We ran r²SCAN+rVV10 on CH4 on fluorinated wurtzite ZnO(10-10), surface F density 11.9 × 10¹⁴ cm⁻² (molecularly adsorbed at 0.75 per nm²) (remark: the surface is metastable, as it has a lower form) and found that its nearest nonbonded approach of adsorbate H to surface Zn is 2.92 Å and its largest-magnitude change in C-H bond length on adsorption (signed) is 0.003 Å.